Simulation summary

boron nitride (BN) (space group Fmm2), +3% biaxial strain in the (010) plane; DFT-LDA; strain energy Es 50.65 meV atom⁻¹; mean in-plane stress σ∥ (positive = tensile) 29.53 GPa